First-principles data

DFT-r2SCAN run on NdAlTeO6 in P-31c, no. 163 finished: shear modulus = 76 GPa, modulus of elasticity in tension = 197 GPa
ensemble Monte Carlo (on r2SCAN's valleys corrected by HSE06) run on MgZn2P2 in P-3m1 (remark: with couplings borrowed from higher states) finished: average electron velocity over the first 50 nm at 100 kV/cm = 1.46 10⁷ cm/s, electron vd (100 kV/cm) = 1.34 10⁷ cm/s
DFT-r2SCAN run on CaGa2N2 in R-3m, no. 166 finished: E_form = -0.76 eV atom⁻¹
DFT-r2SCAN run on PtSnO4 in I4_1md, no. 109 finished: V/N = 11.5 Å3/atom